DFT results

Ge₄SSeTe₂ [R3m, rhombohedral], neutral O interstitial, 32-atom cell, from the pure elements / optB86b-vdW (remark: doubtful: it includes the strain energy of another functional's geometry) / formation energy: -0.69 eV
Cd4Zn3Te7 [Imm2], neutral Cu interstitial, 28-atom cell, from the pure elements / rMS-RPBEl (remark: doubtful: it includes the strain energy of another functional's geometry) / formation energy: 1.89 eV
In3AlN4 [Amm2], neutral N vacancy (next to 2 Al and 2 In), 32-atom cell, from the pure elements / HSE06 hybrid DFT (remark: doubtful: it includes the strain energy of another functional's geometry) / formation energy: 2.70 eV
Hf₃VCN₃ [Amm2, orthorhombic], neutral vacancy on the N sublattice (next to 4 Hf and 2 V), 32-atom cell, from the pure elements / PET-OMat-S (machine-learned potential) / formation energy: 2.59 eV
MgZn₂S₃ [P31m, trigonal], neutral S antisite on the Zn site (site 2 of 2), 36-atom cell, from the pure elements / LAK (remark: doubtful: it includes the strain energy of another functional's geometry) / formation energy: 4.72 eV
Ti4PdS8 [C2/m], neutral S vacancy (site 2 of 3), 26-atom cell, from the pure elements / DFT (PBEsol) / formation energy: 2.55 eV
MgTaRuCo [F4̄3m, cubic], neutral Co antisite on the Mg site, 32-atom cell, from the pure elements / DFT (PBEsol) / formation energy: 1.15 eV
Ca2Cu2AsSb [P-6m2], neutral Cu vacancy (next to 3 Sb), 24-atom cell, from the pure elements / HSE06 hybrid DFT (remark: doubtful: it includes the strain energy of another functional's geometry) / formation energy: 0.29 eV
Ba₂Cu₃O₅ [Cmmm, orthorhombic], neutral vacancy on the Cu sublattice (site 2 of 2), 50-atom cell, from the pure elements / BLYP (remark: doubtful: it includes the strain energy of another functional's geometry) / formation energy: 1.12 eV
Engel's salt (KMgH₉C₂O₁₀), neutral vacancy on the H sublattice (site 1 of 5), 46-atom cell, from the pure elements / r2SCAN meta-GGA / formation energy: 2.65 eV
InSb3SeTe5 [R3m], neutral Se-on-Sb antisite (site 3 of 3), 40-atom cell, from the pure elements / rVV10 / formation energy: 0.96 eV
V8Co [I4/mmm], neutral Co-on-V antisite (next to 1 Co and 13 V), 27-atom cell, Co-rich / DFT (PBEsol) / formation energy: -0.63 eV
Zr₂PtGa₃ [P6₃/mmc, hexagonal], neutral Zr antisite on the Pt site, 36-atom cell, from the pure elements / mBEEF (remark: doubtful: it includes the strain energy of another functional's geometry) / formation energy: 2.45 eV
ZnPSeS₂, neutral Se antisite on the S site in a sheet, 30-atom cell, from the pure elements / DFT (PBEsol) / formation energy: 0.31 eV
Mn2Rh3Ge [P-3m1], neutral Rh-on-Ge antisite, 36-atom cell, from the pure elements / mBEEF (remark: doubtful: it includes the strain energy of another functional's geometry) / formation energy: 2.82 eV
Mg₈In [I4/mmm, tetragonal], neutral O interstitial, 27-atom cell, Mg-rich / DFT-LDA (remark: doubtful: it includes the strain energy of another functional's geometry) / formation energy: -4.65 eV
Ca₂RhPt₃ [R3̄m, rhombohedral], neutral vacancy on the Pt sublattice, 24-atom cell, from the pure elements / SOGGA (remark: doubtful: it includes the strain energy of another functional's geometry) / formation energy: 2.74 eV
In₃N₂P [P3m1, trigonal], neutral vacancy on the P sublattice (site 1 of 2), 36-atom cell, from the pure elements / r2SCAN+SOC (remark: doubtful: it includes the strain energy of another functional's geometry) / formation energy: 0.42 eV
BaCaGa₂Si₂ [P6₃/mmc, hexagonal], neutral Ga antisite on the Si site, 36-atom cell, from the pure elements / PET-MAD-S 1.6 (machine-learned potential) / formation energy: -0.25 eV
ordered Hg₀.₅Zn₀.₅S [R3m, rhombohedral], neutral vacancy on the S sublattice (next to 1 Hg and 3 Zn), 28-atom cell, from the pure elements / SevenNet-0 (machine-learned potential) / formation energy: 1.96 eV
TiSn3S7Se [R3m], neutral S interstitial, 24-atom cell, from the pure elements / PET-OMAD-S (machine-learned potential) (remark: doubtful: the cell, or its vacuum, may be too small for this result) / formation energy: 0.71 eV
Pd₇Ag [Fm3̄m, cubic], neutral vacancy on the Ag sublattice, 32-atom cell, Ag-rich / SCAN (remark: doubtful: it includes the strain energy of another functional's geometry) / formation energy: 1.34 eV
Cr₂Co [I4/mmm, tetragonal], neutral Cr antisite on the Co site, 27-atom cell, Co-rich / DFT-LDA (remark: doubtful: it includes the strain energy of another functional's geometry) / formation energy: 0.91 eV
CdSnAs2 [P-4m2], neutral Cd-on-As antisite, 32-atom cell, from the pure elements / DFT-LDA (remark: doubtful) / formation energy: 1.16 eV